Simulation summary

r²SCAN+rVV10 gives La4Pd2ThTe8 in P2 a theoretical density of 7.18 g/cm3, a decomposition energy ΔEd (compound minus competing phases) of 18 meV atom⁻¹ and an atomisation energy per atom of 5.04 eV per atom.

DFT (r2SCAN) gives KCdAlP2 in P2/m a theoretical density of 3.36 g/cm3, a decomposition energy ΔEd (compound minus competing phases) of -9 meV atom⁻¹ and an atomisation energy per atom of 3.05 eV per atom.